Within PBEsol, TiRhPdGa (space group F-43m) is found to have a lowest optical phonon at the zone centre (negative if imaginary) of 96.48 cm⁻¹. tetragonal Ta2RuSi2 (space group P4/mbm) was studied in PET-OMat-S (machine-learned potential), where its shear modulus (Hill average) equals 125.0 GPa, its Young's modulus (Hill average) equals 315.3 GPa, its elastic constant C11 equals 387.4 GPa, its elastic constant C12 equals 139.4 GPa, its elastic constant C13 equals 136.6 GPa and its elastic constant C33 equals 375.8 GPa.